isolated slab of 6 cation layers cleaved from bulk rutile TiO2 (P42/mnm) along the (110) plane, unpassivated slab, 2×1 in-plane supercell, 2 Nd in place of Ti and 1 missing O per 38 Å², dopants in the second cation plane; one-shot HSE06 on r²SCAN+rVV10 orbitals and geometries (remark: not checked against measurements); solution energy (taking up hexagonal Nd2O3 and giving off rutile TiO2) 0.483 eV per Nd
polar o-phase (Pca21) Hf0.5Zr0.5O2 (100) film with 6 layers of metal ions and vacuum on both sides, polar axis ∥ c, Hf–Zr alternating planes, 1×2 cell, bare, 2 Nd on Hf and 1 V_O per 51 Å² cell, dopants at the outermost cation layer of the lower-vacuum-level face (as found before doping); PBEsol on r²SCAN+rVV10 geometries (remark: not checked against measurements; the doped film is only metastable); Nd incorporation energy from hexagonal Nd2O3 with monoclinic HfO2 formed -0.227 eV per Nd; change in vacuum level difference upon doping (initially higher-E_vac face minus initially lower-E_vac face) 1.63 eV
polar o-phase (Pca21) HfO2 (100) film with 6 layers of metal ions and vacuum on both sides, Ps ∥ c, clean 1×2 surface supercell, 2 Nd_Hf and 1 V_O per 51 Å² cell, placed in the central layers; r²SCAN on r²SCAN+rVV10 geometries (remark: not checked against measurements; the doped film is only metastable; includes a rearrangement of a face); Nd incorporation energy from hexagonal Nd2O3 with monoclinic HfO2 formed 0.844 eV per Nd; magnitude of the change in the vacuum-level step ΔE_vac due to doping 0.77 eV